Calculated properties

Crystal; Space group; Theory; Net magnetic moment [μB per atom]
Cs5CoSeO2; P4/mmm, no. 123; PBEsol+SOC; 0.22